First-principles data

compound & space group & system & theory & remark & result \\
\hline
SmRhO3 & Pnma & at 600 K & r2SCAN & - & median mean free path of heat-carrying phonons 12 nm; median velocity of the phonons responsible for heat conduction 2.7 km/s; median lifetime of heat-carrying phonons 4.2 ps \\
MgCd2Te3 & Cc & - & r2SCAN and r2SCAN+rVV10 & signs depend on the cell's orientation & r$_{51}$ -2.45 pm/V; r$_{13}$ -2.39 pm/V; r$_{31}$ -0.07 pm/V; r$_{53}$ 0.02 pm/V \\
Ba$_{7}$Ge(BO$_{3}$)$_{6}$ & R-3 & for T = 300 K & r2SCAN & - & lattice thermal conductivity along the a axis 1.2 W m⁻¹ K⁻¹; lattice thermal conductivity along the b axis 1.2 W m⁻¹ K⁻¹; lattice part of the thermal conductivity along c 1.2 W m⁻¹ K⁻¹ \\
fluorite-type uranium dinitride & - & n-type carriers & r2SCAN with spin–orbit coupling & The undoped crystal's own electrons and holes change the coefficient by 10 μV/K or more up to 10¹⁹ per cm³ at 600 K and up to 10²⁰ at 900 K, and the second set's often at heavier doping and lower temperature too. Those values, of which some even have their sign reversed, hang on the gap, and on giving electrons and holes the same relaxation time. r2SCAN usually makes a gap too narrow. HSE06 gives these bands a gap of 1.35 eV & S at carrier concentration 1e+18 cm⁻³ and T = 600 K -347 μV/K; S at carrier concentration 1e+19 cm⁻³ and T = 600 K -596 μV/K; S at carrier concentration 1e+20 cm⁻³ and T = 600 K -410 μV/K; S at carrier concentration 1e+21 cm⁻³ and T = 600 K -224 μV/K \\
SrMgFe(PO$_{4}$)$_{2}$ & P-1 & - & r2SCAN+U and HSE06 & - & electronic part of the relative permittivity (ε$_{el}$) 2.80; ionic part of the relative permittivity 6.77; refractive index n 1.67; linear birefringence 0.032; normal-incidence reflectance below the band gap 0.064; α$_{e}$ 13.9 Å³ per formula unit \\
lanthanum pentaphosphate (LaP$_{5}$O$_{14}$) & P2$_{1}$/c & - & r2SCAN & - & 1D u$_{rms}$(La) at 0 K 0.034 Å; 1D u$_{rms}$(P) at 0 K 0.042 Å; 1D u$_{rms}$(O) at 0 K 0.064 Å \\
Ca$_{2}$LuRuO$_{6}$ & P2$_{1}$/c & for T = 600 K & r2SCAN & - & phonon frequency below which 50% of the heat is carried 57 1/cm; phonon frequency below which 90% of the heat is carried 201 1/cm \\
CsCl-type thorium monotelluride & - & - & r2SCAN+rVV10 & - & minimum thorium–tellurium bond distance d$_{min}$ 3.33 Å \\